Simulation summary

an O vacancy near the interface of amorphous Al2O3 on bixbyite In2O3(001), 5.2 Å into the amorphous Al2O3 from interface 1 | HSE06 (remark: one site in one model; one charge is only metastable; the defect moves or rebonds away from this site; a lower structure may be missing; this method missed its lab check) | transition level above valence band of bixbyite In2O3 (+2/+1): 5.07 eV | transition level above valence band of bixbyite In2O3 (+2/0): 4.61 eV